Computed values

| formula | case | functional | remark | mean CN_eff(Ge) | average bond length d_avg at the Ge site [angstrom] | mean net atomic charge of Ge from Bader analysis [e] | mean bond-vector change far from the dopant atoms [angstrom] |
|---|---|---|---|---|---|---|---|
| vacuum-separated Hf0.5Zr0.5O2 (001) slab containing 6 cation planes and constructed from the antipolar orthorhombic structure (space group Pbca) | indexed on a 10.0 × 5.2 × 5.1 Å cell, Hf and Zr in alternate planes, bare, doped with 1 Ge for Hf per 53 Å² cell, dopants in the second cation layer | r2SCAN+rVV10 | not checked against measurements | 4.8 | 1.833 | 2.50 | 0.02 |